Computed values

## GaBAs2 [P3m1], +2.4% biaxial strain in the (0001) plane
GGA-PBEsol results
remark: without LO-TO splitting
top zone-centre optical mode: 618 cm-1

## TaWSe3Te [P3m1], +3% biaxial strain in the (0001) plane
rSCAN results
calculated bandgap: 0.00 eV

## OsRu₃Se₈ [#148]
GGA-PBEsol results
bulk modulus B_0: 165 GPa

## Ta₅Pb [#65]
GGA-PBEsol results
bulk modulus B_0: 189 GPa

## TaMoAu2 [Cmmm], on the lattice of TaMoIr2
r²SCAN results
average distance from each atom to its closest neighbor: 2.776 Å
average of the 12 shortest interatomic distances from the Au site: 2.785 Å

## MgPbSeS [#1]
HISS results
effective mass of electrons: 0.45 m0

## Heusler Co2MnGa [Fm-3m], +1.6% uniaxial strain along [110], other dimensions held
MACE-MPA-0 (machine-learned potential) results
frequency of the lowest Γ-point optical mode (negative values denote imaginary frequencies): 195.3 cm-1

## Fe [#225], pressurized to 7.5 GPa
r²SCAN results
remark: doubtful
lattice parameter along the a axis: 3.386 Å
crystallographic density D_x: 9.551 g/cm3
average distance from each atom to its closest neighbor: 2.395 Å
d_min(Fe–first shell): 2.395 Å
first-shell Fe bond distance (max.): 2.395 Å
volume change: -2.239 %
experiment: Fe (α, bcc, Im-3m) at ambient pressure: density 7.87 g/cm³ (298 K); Fe (γ, fcc, Fm-3m) at ambient pressure: a = 3.59 Å